Simulation summary

Sn₃Cu₂Mn₂ (001) surface in Pnma; RPBE (remark: on (001), next to Cu and Mn); E_ads(dissociated H₂, adjacent fragments, RPBE) 0.01 eV